DFT results

PBEsol run on Co in #194, uniaxial strain ⊥ (112̄0), zero transverse strain (remark: past the first instability in PBEsol) finished: in-plane normal stress σ_[0001] at σ_max (+ for tension) = 35.4 GPa, normal stress σ acting in the plane at 90° to [0001], at the highest point of the stress-strain curve (σ > 0 in tension) = 38.6 GPa, minimum Co–Co distance at maximum stress among atoms that are neighbors in the unstrained crystal = 2.75 Å, largest separation of initially neighboring cobalt atoms at the highest stress reached = 3.78 Å
r2SCAN run on TiAl in P4/mmm, L10 structure, in biaxial tension in (001), equal strains in the plane, free along its normal (remark: run without spin, though a magnetic state lies lower at the highest stress; past the first instability in r2SCAN) finished: in-plane normal stress σ_[100] at σ_max (+ for tension) = 9.12 GPa, normal stress σ acting in the plane at 90° to [100], at the highest point of the stress-strain curve (σ > 0 in tension) = 9.12 GPa, minimum Ti–Ti distance at maximum stress among atoms that are neighbors in the unstrained crystal = 3.04 Å, largest separation of initially neighboring titanium atoms at the highest stress reached = 3.04 Å, minimum Al–Al distance at maximum stress among atoms that are neighbors in the unstrained crystal = 3.04 Å, largest separation of initially neighboring aluminum atoms at the highest stress reached = 3.04 Å